- VTe₅ in Cmcm, No. 63: rVV10 (remark: doubtful) electron spin polarization in an energy window around E_F 42.84 %
- elemental iron in Fm-3m, No. 225: PBEsol electron spin polarization in an energy window around E_F -5.56 %
- MnNiSn in F-43m, No. 216, (110) surface, 4.1 Å slab: r2SCAN (remark: doubtful) electron spin polarization in an energy window around E_F -30.14 %
- L21 Co₂FeSi, substitutional W impurity at the Fe site (WFe), 1 of 8 replaced: PBEsol (remark: doubtful) electron spin polarization in an energy window around E_F -56.59 %
- V3Mn2Fe in P4/mmm, Ni substituting for Mn, 1 in 8: r2SCAN (remark: doubtful) electron spin polarization in an energy window around E_F 7.16 %, total spin moment per cell 3.134 Bohr magnetons, maximum local spin moment 2.936 Bohr magnetons
- Heusler FeCo₂Ge: LDA (remark: doubtful) electron spin polarization in an energy window around E_F -66.31 %
- CoNi2InSb in P-6m2, Hg substituting for In, 1 in 6: r2SCAN electron spin polarization in an energy window around E_F -21.40 %, maximum local spin moment 0.721 Bohr magnetons
- CaV₄O₁₀ in Pm, No. 6, substitutional Zr impurity at the vanadium site (Zr_V) (site 1 of 4), 1 of 8 replaced: BEEF-vdW (remark: doubtful: the result may have an error that comes from the set-up or the analysis) electron spin polarization in an energy window around E_F -6.01 %, total spin moment per cell 0.323 Bohr magnetons
- Co3Ni4Al7 in P4mm, Fe substituting for Al (site 1 of 7), 14.3% Fe: v2-sregTM electron spin polarization in an energy window around E_F -17.07 %, maximum local spin moment 2.912 Bohr magnetons
- TaVPd₆ in P4/mmm, No. 123, substitutional Ti impurity at the vanadium site (Ti_V), 1 of 4 replaced: HSEsol (remark: doubtful: the average over energy may be far from the value at the Fermi level itself, and can even change the other way) electron spin polarization in an energy window around E_F 52.39 %
- Sc₃ZrCo₈ in R3m, No. 160, neutral Sc-site vacancy (VSc) (next to 12 Co, 3 Sc and 1 Zr), 36 atoms/cell: PBEsol electron spin polarization in an energy window around E_F -16.76 %, total spin moment per cell 6.44 Bohr magnetons, maximum local spin moment 0.754 Bohr magnetons
- MnFe₂Si in Fm-3m, No. 225, substitutional Be impurity at the Fe site (BeFe), Be doping level: 25%: AM05 (remark: doubtful: the average over energy may be far from the value at the Fermi level itself, and can even change the other way) electron spin polarization in an energy window around E_F 71.10 %
- MnAgAl₂ in P4/mmm, No. 123, (110) surface, 7.9 Å slab: MS-B86bl (remark: doubtful) electron spin polarization in an energy window around E_F -30.17 %
- PtNiCu₂ in I4/mmm, No. 139, substitutional Co impurity at the Ni site (CoNi), 1 of 8 replaced: HSE06 (remark: doubtful) electron spin polarization in an energy window around E_F -17.07 %, total spin moment per cell 9.88 Bohr magnetons
- MgCr5TeSe7 in R3m: OFR2 electron spin polarization in an energy window around E_F 99.02 %, maximum local spin moment 3.701 Bohr magnetons
- MnFe2Al in Fm-3m, Zn substituting for Mn, 1 in 8: r2SCAN (remark: not the ground state; doubtful: two programs disagree under PBEsol) electron spin polarization in an energy window around E_F -49.90 %, total spin moment per cell 59.24 Bohr magnetons
- RhCo3 in P63/mmc, (0001) surface, 6.1 Å film: PBEsol (remark: doubtful) electron spin polarization in an energy window around E_F -47.47 %
- CaMnSb2 in P4/nmm, (100) surface, 4.3 Å film: r2SCAN (remark: not the ground state; doubtful) electron spin polarization in an energy window around E_F -18.10 %
- ordered MoVS₁.₅Se₂.₅ in Pm, No. 6, substitutional Cr impurity at the Mo site (Cr_Mo) (next to 4 S and 2 Se), 1 of 4 replaced: MVS electron spin polarization in an energy window around E_F -26.75 %, maximum local spin moment 2.304 Bohr magnetons
- MnFeS2 in P-4m2, sheet, 1 layer: rVV10 (remark: doubtful) electron spin polarization in an energy window around E_F 56.20 %, maximum local spin moment 2.889 Bohr magnetons
- Mn₅Si₃ in P6₃/mcm, No. 193, substitutional Sb impurity at the Si site (SbSi), Sb doping level: 16.7%: HSE06 electron spin polarization in an energy window around E_F -23.54 %, maximum local spin moment 4.143 Bohr magnetons
- layered perovskite Sr₂VO₄, substitutional In impurity at the vanadium site (In_V), 1 of 5 replaced: r2SCAN electron spin polarization in an energy window around E_F 96.69 %, total spin moment per cell 3 Bohr magnetons, maximum local spin moment 0.635 Bohr magnetons
- NbSnS₂Se₂ in P-3m1, No. 164, substitutional vanadium impurity at the Sn site, 1 of 4 replaced: r²SCAN-L (remark: doubtful) electron spin polarization in an energy window around E_F 24.41 %, total spin moment per cell 1.614 Bohr magnetons
- RhNi₅Cu₆ in P2/m, No. 10, substitutional Fe impurity at the Ni site (FeNi) (next to 8 Cu and 4 Ni), 1 of 10 replaced: r2SCAN electron spin polarization in an energy window around E_F -52.97 %, total spin moment per cell 9.012 Bohr magnetons, maximum local spin moment 3.273 Bohr magnetons
- MgY₂Ni₉ in C2/m, No. 12, substitutional Hf impurity at the Y site (HfY), 1 of 6 replaced: AM05 (remark: doubtful: the run may have ended in a false, metastable or unconverged electronic or spin state) electron spin polarization in an energy window around E_F -6.94 %, total spin moment per cell 2.028 Bohr magnetons, maximum local spin moment 0.125 Bohr magnetons
- Sc₄FeCo₃ in I4/mmm, No. 139, (100) surface, 6.5 Å slab: r2SCAN (remark: doubtful) electron spin polarization in an energy window around E_F -28.14 %
- MnCo2Sn in Fm-3m: r2SCAN (remark: doubtful: the average over energy may be far from the value at the Fermi level itself, and can even change the other way) electron spin polarization in an energy window around E_F -1.81 %
- Nb₅Mo₄Fe in P4/mmm, No. 123, (110) surface, 9.0 Å slab: HSE06 electron spin polarization in an energy window around E_F 0.61 %, maximum local spin moment 2.836 Bohr magnetons
- Ba₂Cu₂CoO₂S₂ in I4/mmm, No. 139: r²SCAN+rVV10 (remark: doubtful) electron spin polarization in an energy window around E_F -68.76 %
- Ta₃MoVSe₁₀ in R3m, No. 160: r²SCAN+rVV10 (remark: doubtful) electron spin polarization in an energy window around E_F -10.63 %
- FeAuZn in P4/nmm, No. 129, (101) surface, 11.3 Å slab: r²SCAN+rVV10 (remark: doubtful) electron spin polarization in an energy window around E_F -29.67 %
- Fe8N in I4/mmm: PBEsol electron spin polarization in an energy window around E_F -12.67 %, maximum local spin moment 2.740 Bohr magnetons; vs observed: ordered moment = 2.8 μB (α'', powder, for Fe, 298 K, average over Fe sites, approximate, neutron diffraction)